Computed values

We ran r2SCAN+rVV10 on the band of the Si-O stretch of O bonded to Hf and Si (mixed with the symmetric Hf-O stretch of O bonded to Hf and Si; the higher in wavenumber of 2 such; one mode per cell) at the reacting site after the step Hf-O-H* + SiH3(NiPr2) → Hf-O-SiH3* + HNiPr2 (earlier: HfCl4 binds at O-H and loses Cl as HCl, then H2O replaces the grafted group's Cl with OH, releasing HCl (three times)) on (101) surface of α-cristobalite SiO$_2$ with 4.9 Q³ silanols/nm² (simulation cell of 1.6 nm²) (remark: the product may have lower forms) and found that its average length of the stretching bonds is 1.622 Å, its k$_∥$ (Cartesian, interatomic, along the bond) is 25.8 eV/Å² and its fraction of the band's vibrational character from the assigned motion is 58 %.